Simulation summary

We ran DD-r²SCAN on C(O) in ZnO (lowest-energy configuration for each charge state) (remark: not checked against measurements) and found that its acceptor ionization energy (0/-) is 2.73 eV, its pressure dependence of the (0/-1) level above E_V, d(E_T − E_V)/dP is -3 meV/GPa and its pressure coefficient of the (0/-1) transition level relative to the conduction band, as depth below the CBM is 18 meV/GPa.

When interstitial Co in InAl7N8 in Cm (an ordered alloy, with the pure elements as reservoirs) is calculated with rev-vdW-DF2 with HSE06 band edges (remark: a lower state may be missing; not checked against measurements), the energy of defect formation with the Fermi level at the gap centre is 4.61 eV and the stable charge state q at midgap E_F is 1 e.

We ran rev-vdW-DF2//r²SCAN+rVV10 on the etch step *AlF2 + HF(g) → *AlF2-F + H (on 1 O) (HF splitting its H-F bond) on fluorinated α-Al2O3(0001), with 5.1 terminal F and 5.1 bridging F per nm² (1.37 nm² supercell) (remark: not checked against measurements; a higher saddle may lie on the way; other bonds change too; the product isn't quite the equation's) and found that its reverse barrier is 0.28 eV.

We ran B2GP-PLYP-D3(BJ)//ωB97X-D3(BJ) on the gas-phase dissociation PMe2(iPr) → PMe(iPr) + CH3 (remark: not checked against measurements) and found that its dissociation energy at 0 K is 3.05 eV.

When an In atom (bonded to 5 O; to 6 O without the defect; 2.23 Å from the defect) at an O vacancy holding one H (charge +1; as H on metal; the missing O was bonded to 1 In and 2 Ga; nearest metals Ga at 1.8 Å, In at 2.2 Å, Ga at 2.3 Å, Ga at 3.4 Å and Ga at 3.7 Å) in In-Ga-O in the amorphous phase (In:Ga at. ratio 1:5) is calculated with r2SCAN (remark: not checked against measurements; a learned potential made the glass; without the cell's charged background, about 0.2 eV higher per unit of positive charge; with the core hole its sign may differ), the initial-state In 1s core-level binding energy shift relative to the In average in the defect-free film is 0.73 eV and the In 1s BE shift (initial state only, same atom, defective minus pristine) is 0.65 eV.

We ran B3LYP-D4/C-PCM on the second transition state in the aqueous cleavage of the Si-O bond of Si(OH)-O at a corner of the cage Si4O6, whose other corners bear H (a cluster model of SiO2) by acid hydrolysis with H3O⁺ (3 further explicit waters, etchant at 1 mol/L, associative path; at this point: Si-O breaks and 2 H transfers) and found that its distance between the central Si and the leaving O is 1.941 Å and its magnitude of the unstable-mode frequency is 465 cm-1.

We ran PBEsol on random vacancies on the V sublattice of hexagonal VSi2 in #180 (concentration 10% on the vanadium sublattice, 3.2 per 100 sites overall) and found that its DOS at E_F is 0.42 states/(eV atom).

We ran DD-r²SCAN on Cu(Ge) in Ge (total spin moment of 1 μB in the 0 charge state and 2 μB in the -1 charge state) (remark: the spin is unsure; depends on the cell's size) and found that its configuration-coordinate difference ΔQ between the q = 0 and q = -1 equilibrium geometries is 1.78 amu^½ Å and its maximum atomic displacement between charge states 0 and -1 is 0.06 Å.